crystal	symmetry	system	functional	remark	substitution energy E$_{sub}$ [eV]
Y$_{5}$PtTe$_{4}$	#69	lutetium on the yttrium site ($\mathrm{Lu_{Y}}$) (next to 6 Te), site fraction 1/15	SG4	doubtful: it includes the strain energy of another functional's geometry	0.45